Calculated properties

r²SCAN run on YLuO3 (space group C2) finished: ⟨q_Bader⟩(Lu) = 2.18 e, ⟨q_Bader⟩(Y) = 2.21 e, ⟨q_Bader⟩(O) = -1.46 e
r²SCAN run on MnCr3Zr2 (space group C2/m) finished: ⟨q_Bader⟩(Zr) = 1.14 e, ⟨q_Bader⟩(Cr) = -0.50 e, ⟨q_Bader⟩(Mn) = -0.80 e
r²SCAN run on Pd2CaP2 (space group I4/mmm) finished: ⟨q_Bader⟩(Ca) = 1.43 e, ⟨q_Bader⟩(Pd) = -0.25 e, ⟨q_Bader⟩(P) = -0.47 e
r²SCAN run on Ti4WIr3 (space group P4/mmm) finished: ⟨q_Bader⟩(Ti) = 1.46 e, ⟨q_Bader⟩(W) = -1.09 e, ⟨q_Bader⟩(Ir) = -1.58 e
r²SCAN run on Cu3Ag (space group C2/m) finished: ⟨q_Bader⟩(Cu) = 0.04 e, ⟨q_Bader⟩(Ag) = -0.13 e
r²SCAN run on CuSrGe (space group Imm2) finished: ⟨q_Bader⟩(Sr) = 1.33 e, ⟨q_Bader⟩(Cu) = -0.39 e, ⟨q_Bader⟩(Ge) = -0.94 e
r²SCAN run on SnZn2SiN4 (space group Pmn2_1) finished: ⟨q_Bader⟩(Zn) = 1.12 e, ⟨q_Bader⟩(Sn) = 2.06 e, ⟨q_Bader⟩(Si) = 3.15 e, ⟨q_Bader⟩(N) = -1.86 e
r²SCAN run on V2CuS4 (space group F-43m) finished: ⟨q_Bader⟩(Cu) = 0.62 e, ⟨q_Bader⟩(V) = 1.57 e, ⟨q_Bader⟩(S) = -0.94 e
r2SCAN+U+rVV10 run on MnTlIBr2 (space group P2_1/m) finished: ⟨q_Bader⟩(Tl) = 0.68 e, ⟨q_Bader⟩(Mn) = 1.29 e, ⟨q_Bader⟩(I) = -0.59 e, ⟨q_Bader⟩(Br) = -0.69 e
r²SCAN run on PdGaSn (space group Pnma) finished: ⟨q_Bader⟩(Pd) = -0.67 e, ⟨q_Bader⟩(Ga) = 0.31 e, ⟨q_Bader⟩(Sn) = 0.36 e
r2SCAN+rVV10 run on Y5Te6 (space group C2/m) finished: ⟨q_Bader⟩(Y) = 1.72 e, ⟨q_Bader⟩(Te) = -1.43 e
r²SCAN run on Mg2SrGeSi (space group I4mm) finished: ⟨q_Bader⟩(Sr) = 1.38 e, ⟨q_Bader⟩(Mg) = 1.50 e, ⟨q_Bader⟩(Ge) = -2.20 e, ⟨q_Bader⟩(Si) = -2.17 e